Calculated properties

Task: estimate the r²SCAN result for TlSc8Se3S9 (P-3m1) (temperature: 300).
Answer: four-phonon contribution to the total scattering rate of heat-carrying phonons at 300 K (BTE, r2SCAN) 8.3 % and MFP below which phonons contribute 50% of κ_lat at 300 K (r²SCAN, BTE) 21.8 nm